An O atom (bonded to 2 In and 2 Zn; 3.06 Å from the defect) at an O vacancy holding one H (charge -1; as H on metal; the missing O was bonded to 2 In and 1 Zn; nearest metals In at 1.7 Å, In at 2.1 Å, Zn at 2.1 Å, In at 3.4 Å and In at 3.5 Å) in amorphous multicomponent oxide with In, Ga and Zn cations in a mole ratio of 4:2:3 was studied in r²SCAN (remark: such values missed their lab check; a learned potential made the glass; metals trap two of the electrons, and in HSE06 such forms are almost never as stable as charge +1), where its C_Q(¹⁷O) equals 1.85 MHz and its η_Q equals 0.61.

A Zn atom (bonded to 4 O; 3.91 Å from the defect) at an O vacancy holding one H (charge -1; as H on metal; the missing O was bonded to 3 In and 1 Ga; nearest metals Ga at 1.6 Å, In at 2.2 Å, In at 2.4 Å, In at 2.5 Å and Ga at 3.4 Å) in amorphous multicomponent oxide with In, Ga and Zn cations in a mole ratio of 2:1:2 was studied in r²SCAN (remark: such values missed their lab check; a learned potential made the glass; it may ionize in a larger cell; metals trap two of the electrons, and in HSE06 such forms are almost never as stable as charge +1; includes a lasting rearrangement of the glass), where its ⁶⁷Zn NMR quadrupolar coupling parameter C_Q equals 19.3 MHz and its η_Q equals 0.82.

An N atom (bonded to 2 C and Zr, and to Ga of the surface) of intact adsorbed Zr(NMe2)4 on bare amorphous InGaZnO4 (coverage 0.86 per nm²) was studied in r²SCAN ΔSCF on r²SCAN+rVV10 geometries (remark: its lab check passed, but had no case like this; one small patch, and a learned potential made the glass; partly dissociated, with a bond stretched by over 18%), where its N 1s core-electron binding energy (CEBE) from the adsorbate-free substrate's vacuum level on a scale anchored to one measured line equals 404.00 eV.

The initial uptake of HfCl4 after the inhibitor diethyl sulfide (100 Pa; a full layer wherever it stays) on clean Ru(0001) compared with amorphous HfO2 with an OH density of 6.7 nm⁻² (p_precursor = 10 Pa) was studied in transition-state theory on optB88-vdW//r²SCAN+rVV10 (no better than guessing on published processes) (remark: r2SCAN+rVV10 missed its lab check on sticking probabilities; first steps on ideal surfaces, not a film's selectivity; one patch of a glass that a learned potential made; this approach missed its lab check on selectivity; uptake on HfO2 may be too high; uptake on Ru(0001) is rough), where its log10 of the relative uptake rate on Ru(0001) versus HfO2 at 150 °C equals 0.0.